DFT results

ZnO(0001) (wurtzite, hydroxylated, 5.6 bridging OH/nm²), surface Zn atom (bonded to 4 O; 1.3 Å below the adsorbate-free surface's top heavy atom; one of 2 alike) beside the adsorbed product of the step O-ZnMe* + H2O → O-Zn(OH)* + CH4 (earlier: ZnMe2 binds at O-H and loses Me as CH4), coverage 0.92 per nm²
functional: HSE06 ΔSCF on r²SCAN+rVV10 geometries
remark: its lab check passed, but had no case like this; the slab has an unscreened polarization field; the slab's own field lowers the top's lines by roughly 0.2 eV against the substrate's; its calibration, in a metal, may not carry over; the product may have lower forms
Zn 2p3/2 BE (vs. E_vac of the adsorbate-free surface, one-point calibration to experiment): 1024.45 eV